Calculated properties

crystal; system; theory; remark; Fermi level, counted upwards from the conduction band minimum, at which the ion takes two electrons and parts into a neutral O vacancy and a distant ion (charge +1) [eV]
Cl on O's site in amorphous InGaZnO4; at an O site originally bonded to Ga at 1.86 Å, Zn at 1.97 Å, In at 2.21 Å; HISS; "a learned potential made the glass; not checked against measurements; one site in one model; includes a lasting rearrangement of the glass"; 0.20
F_O defect in a-In-Ga-Zn-O with a cation ratio of In:Ga:Zn = 1:2:1; oxygen position formerly bound to gallium (1.84 Å), zinc (1.92 Å) and indium (2.10 Å); HSE; "a learned potential made the glass; not checked against measurements; one site in one model; includes a lasting rearrangement of the glass"; 0.77